GaPtSc in P63/mmc
functional: r²SCAN
remark: without LO-TO splitting
ω_max(Γ): 281 cm-1

ordered Hg0.75Zn0.25Te in Amm2, under an applied pressure of 1 GPa
functional: r²SCAN
remark: without LO-TO splitting
ω_max(Γ): 165 cm-1

CuRh2Mo in I4/mmm
functional: MACE-MPA-0 (machine-learned potential)
remark: without LO-TO splitting
ω_max(Γ): 208 cm-1

ZnIrLa in P-6m2, uniaxial [1-100] strain of +0.8%
functional: HSEsol
remark: without LO-TO splitting
ω_max(Γ): 224 cm-1

InSrSiH in P3m1
functional: MACE-MPA-0 (machine-learned potential)
remark: without LO-TO splitting
ω_max(Γ): 1075 cm-1

AlIn4AgTe8 in P-42m
functional: PBEsol
remark: without LO-TO splitting
ω_max(Γ): 307 cm-1

barium orthothiosilicate in Ama2
functional: r²SCAN
remark: without LO-TO splitting
ω_max(Γ): 523 cm-1

V2S3 in R-3c, at 2 GPa
functional: PET-MAD-S 1.6 (machine-learned potential)
remark: without LO-TO splitting
ω_max(Γ): 445 cm-1

CsHF in C2/m, -0.75% uniaxial strain along [100]
functional: PBEsol
remark: without LO-TO splitting
ω_max(Γ): 4006 cm-1

ZnBaAsH in P3m1
functional: MACE-MPA-0+D3(BJ) (machine-learned potential)
remark: without LO-TO splitting
ω_max(Γ): 1112 cm-1

PtSnTe3S in P3m1
functional: rev-vdW-DF2
remark: without LO-TO splitting
ω_max(Γ): 217 cm-1

PtIr2Ti3 in P4/mmm, (001) biaxial strain, ε = +1.2%
functional: r²SCAN
remark: without LO-TO splitting
ω_max(Γ): 304 cm-1